r2SCAN gives S_Si at the graded SiO2/Si(110) interface (at a coverage of 0.8 × 10¹⁴ atoms cm⁻²) (remark: another sort of site lies lower; a nearly equal site gives another shift; an idealized interface; this method failed its lab check) a segregation energy (from the interior of Si) of -1.15 eV and a potential step from the dopant (rise of SiO2's bands against Si's) of -0.18 eV.

r2SCAN gives Hf substituting for Ni at the NiSi(101)/Si(111) interface (at a coverage of 0.97 × 10¹⁴ atoms cm⁻²) (remark: another sort of site lies lower; an idealized interface; this method failed its lab check) a segregation energy (from the interior of NiSi) of -2.34 eV and a shift of the electron barrier (doped less clean) of 0.08 eV.

r2SCAN gives Zr substituting for Ni at the NiSi(101)/Si(111) interface (at a coverage of 0.97 × 10¹⁴ atoms cm⁻²) (remark: another sort of site lies lower; an idealized interface; this method failed its lab check) a segregation energy (from the interior of NiSi) of -2.75 eV and a shift of the electron barrier (doped less clean) of 0.06 eV.

HSE06 predicts that Cl as an interstitial at the interface of SiO2 on Si(111), abrupt model (1.95×10¹⁴ per cm²) (remark: another sort of site lies lower; a lone dopant may differ; an idealized interface; this method failed its lab check) has a segregation energy (from the interior of Si) of -1.85 eV.